Calculations on Ga2Al2S2Te3Se [P1] with PET-OMAD-S (machine-learned potential) yield a formation energy of -0.5 eV/atom.

With r²SCAN, we obtain for Ba₂CaSe₄Sr [No. 10] a formation energy of -2.3 eV/atom.

With GGA-PBEsol, we obtain for AuNi₂PtSc₄ [No. 166] a formation energy of -0.8 eV/atom.

Calculations on ScLiHfSe4 [Imma] with HSE yield a formation energy of -1.7 eV/atom.

Calculations on AsRhSr [No. 198] with r²SCAN+SOC yield a formation energy of -1.0 eV/atom.

Calculations on CrCuTe₈Ti₃ [No. 160] with AM05 (remark: doubtful: it includes the strain energy of another functional's geometry) yield a formation energy of -0.5 eV/atom.

Calculations on Al₇P₄Sb₃ [No. 146] with GGA-PBEsol yield a formation energy of -0.3 eV/atom.

Calculations on Au₂MgRb₂Te₄Zn [No. 21] with BLYP+D3(BJ) (remark: doubtful: it includes the strain energy of another functional's geometry) yield a formation energy of -0.6 eV/atom.

With AM05, we obtain for LaMgNO [No. 29] (remark: doubtful: it includes the strain energy of another functional's geometry) a formation energy of -2.0 eV/atom.

With MACE-MPA-0 (machine-learned potential), we obtain for Ti4Ru2NiPtBi4 [I-4] a formation energy of -0.3 eV/atom.

Calculations on NiNbP2 [P63/mmc] with PET-OMat-S (machine-learned potential) yield a formation energy of -0.7 eV/atom.

Calculations on InGa3Sb2Bi2 [C2] with HSE (remark: doubtful: it includes the strain energy of another functional's geometry) yield a formation energy of -0.1 eV/atom.